With DD-r2SCAN, we obtain for Hf on Al's site next to interstitial H in alpha-Al2O3 in R-3c (in its lowest form at each charge) (remark: not checked against measurements) a relaxation volume at charge -1, Fermi level at the top of the valence band of 15.1 Å3 and a relaxation volume of the defect with charge -1, electron chemical potential at the CBM of 7.0 Å3.
With HSE06 ΔSCF, we obtain for a Si atom (bonded to 1 F at 1.61 Å and 3 Si at 2.34 to 2.42 Å; bonded to the added F; 0.7 Å into the Si from the interface) at a Si dangling bond (backed by three Si, a model of the Pb1 centre) with added F (charge 0; at the interface) in a stack of SiO2 on (001)-oriented Si (remark: atoms' shifts narrowly missed their lab check; one small model of the interface; the frozen core made Si's shifts 12% too large in test molecules) a binding-energy shift of the Si 2p photoemission line from its mean position in the defect-free Si interior of 1.24 eV.
With HISS, we obtain for substitutional Pt on the Si site with added H near the Si3N4/Si(001) interface (3.9 Å from interface 1 on the Si side) (remark: one site in one model; not checked against measurements) an Et − Ev (+1/0), Si of 0.34 eV and an Et − Ev (0/-1), Si of 0.70 eV.
With PBEsol ΔSCF on r2SCAN geometries, we obtain for a complex of a vacancy on the O sublattice and F replacing O in cubic Sc2O3 in Ia-3, cubic (charge +1, atom: F with 4 Sc at 2.18 to 2.30 Å and 5 O at 2.69 to 2.75 Å, part of the defect) (remark: such values missed their lab check, which had only other elements) a F 1s core-level binding energy shift relative to substitutional F on the O site in charge state +1 of -0.10 eV.